Simulation summary

| compound | symmetry | method | calculated energy band gap [eV] | experiment |
|---|---|---|---|---|
| Rb3Ta2AsS11 | Cc | PBE | 1.87 | optical gap = 2.21 eV (powder, electronic absorption spectroscopy) |